HSE06@PBE predicts that Ruddlesden-Popper ZrSr2O4 in I4/mmm (ε_[110] = -0.5%, uniaxial) has a calculated band gap of 5.16 eV.